{"formula": "CuGa₃Ge", "sg": "P3₁21, trigonal", "xc": "PET-OMat-S (machine-learned potential)", "bulk modulus [GPa]": 61}
{"formula": "A15 Ti₃Pt", "case": "cadmium substitutional on titanium (Cd(Ti)), substitution level 1/24", "xc": "OFR2", "density of states within about 0.4 eV of the Fermi level [states/eV per atom]": 1.157}
{"formula": "Ga₂Al₃N₄P", "sg": "I-4m2, tetragonal", "xc": "GGA-PBEsol", "density of states within about 0.4 eV of the Fermi level [states/eV per atom]": 0.038, "shear modulus (Hill average) [GPa]": 85.87, "Young's modulus (Hill average) [GPa]": 219.2, "elastic constant C11 [GPa]": 310.1, "elastic constant C12 [GPa]": 66.30, "elastic constant C13 [GPa]": 133.1}
{"formula": "Y2PtSi3", "sg": "P6/mmm", "case": "Ni substituting for Pt, 1 in 4", "xc": "PBEsol+DMFT", "largest lasting moment of a d shell in the paramagnet [μB]": 0.034, "largest instantaneous moment of a d shell [μB]": 0.970}
{"formula": "Fr2PtI6", "case": "(111) film, about 13 Å thick (on the ordered crystal's own axes), with Cs for the outermost Fr", "xc": "r²SCAN", "calculated smallest direct gap [eV]": 0.980}
{"formula": "(100)-oriented Pd₇Cu₅ surface", "sg": "C2/m, monoclinic", "case": "thickness t = 3.6 Å", "xc": "r²SCAN", "work function [eV]": 4.62}
{"formula": "Pt", "case": "substitutional antimony dopant (Sb(Pt)), substitution level 1/27", "xc": "vdW-DF2", "density of states within about 0.4 eV of the Fermi level [states/eV per atom]": 1.589}
{"formula": "Zr₅Ga₃", "sg": "P6₃/mcm, hexagonal", "case": "hafnium substitutional on zirconium (Hf(Zr)) (8-fold site), substitution level 1/20", "xc": "r²SCAN", "lattice constant a [Å]": 8.088, "lattice constant c [Å]": 5.751, "mean distance from the doped site to its 8 nearest neighbours [Å]": 2.869, "change in volume per atom [%]": -0.178}
{"formula": "YScPd₂Ga₂", "sg": "P-3m1, trigonal", "xc": "PET-OMAD-S (machine-learned potential)", "shear modulus (Hill average) [GPa]": 33.77, "Young's modulus (Hill average) [GPa]": 90.87, "elastic constant C11 [GPa]": 190.2, "elastic constant C12 [GPa]": 108.5, "elastic constant C13 [GPa]": 63.10, "elastic constant C33 [GPa]": 102.5}
{"formula": "MgCo₂B₂", "sg": "I4/mmm, tetragonal", "xc": "DFT-LDA", "density of states within about 0.2 eV of the Fermi level [states/eV per atom]": 0.277}
{"formula": "TlO₃Cl", "sg": "R3m, rhombohedral", "xc": "GGA-PBEsol", "hole mass (harmonic mean over directions) [m_e]": 4.537}
{"formula": "Ir3InAl2", "sg": "P4/mmm", "xc": "PET-MAD-S 1.6 (machine-learned potential)", "lowest optical phonon at the zone centre (negative if imaginary) [cm⁻¹]": 70.72}
{"formula": "ZrTiAg", "case": "(100)-oriented slab, approx. thickness 9 Å, Hg instead of the outermost Ag", "xc": "GGA-PBEsol", "work function [eV]": 3.64}
{"formula": "(010)-oriented Ti₃Ir₂CuGaAl₂ surface", "sg": "Amm2, orthorhombic", "case": "thickness t = 6.2 Å", "xc": "HSE12s", "remark": "doubtful: it includes the strain energy of another functional's geometry", "surface energy [J/m2]": 2.58}
{"formula": "YScTi₂O₇", "sg": "C2, monoclinic", "case": "nitrogen substitutional on oxygen (N(O)) (site 3 of 4), 14.3% N doping", "xc": "BEEF-vdW", "net spin moment of the cell [μB]": 1, "largest spin moment on one atom [μB]": 0.540}
{"formula": "(10-10)-oriented LaPdGa surface", "sg": "P-62m, hexagonal", "case": "thickness t = 18.6 Å", "xc": "GGA-PBEsol", "density of states within about 0.2 eV of the Fermi level [states/eV per atom]": 0.712}